Calculated properties

## monoclinic PbSi5C5Sn in Cm, No. 8, cell parameters taken from GeSi5C5Sn
PBEsol results
mean NN distance: 1.959 Å
average distance from the Pb site to its 4 nearest neighbors: 2.453 Å

## rhombohedral PbNbCSn in R3m, No. 160
r²SCAN+rVV10 results
enthalpy of formation: 0.3 eV per atom

## rock-salt NaBr, +2.4% equibiaxial strain in (001), other strain components zero
PBE results
mean NN distance: 3.011 Å
shortest Na–neighbor distance in the first coordination shell: 3.011 Å
largest Na–ligand distance in the first coordination shell: 3.083 Å

## trigonal Zn4SSe2Te in P3m1, No. 156
PBEsol results
density ρ: 5.252 g/cm3
mean NN distance: 2.421 Å
cell length a: 4.007 Å
unit cell dimension c: 13.17 Å
average distance from the Zn site to its 4 nearest neighbors: 2.462 Å